DFT results

At the r2SCAN level, the (31-2) surface of Gd3BiO3 (C2/m) shows a surface energy of 0.7 J/m2.
According to HSE06, zinc oxalate (ZnC2O4) (P21/c) (remark: relaxed again to a volume 8% larger than its try's) has a highest vibration at Γ, without the longitudinal shift, in HSE06 of 1687 cm⁻¹.
According to HSE06, sodium lutetium telluride (NaLuTe2) (R-3m) has a formation energy of -1.5 eV/atom.
At the r²SCAN+rVV10 level, BeCu2S4Si (I-4) shows a density of 3.70 g/cm³, an energy above competing phases of -17 meV/atom and a cohesive energy of 4.40 eV/atom.